[DFT-r2SCAN] amorphous InGaZnO4 of low density (5.53 g/cm³), O atom (bonded to 1 In, 1 Ga and 1 Zn; 3.73 Å from the defect) at an O vacancy holding one H (charge -1; as H on metal; the missing O was bonded to 3 In and 1 Ga; nearest metals Ga at 2.0 Å, In at 2.2 Å, In at 2.3 Å, In at 2.7 Å and In at 3.0 Å) (remark: not checked against measurements; a learned potential made the glass; metals trap two of the electrons, and in HSE06 such forms are almost never as stable as charge +1; without the cell's charged background, about 0.2 eV higher per unit of positive charge; with the core hole its sign may differ): initial-state O 1s binding-energy shift (relative to its element's mean in the defect-free film) = 0.01 eV, initial-state O 1s binding-energy shift (relative to the same atom without the defect) = 0.14 eV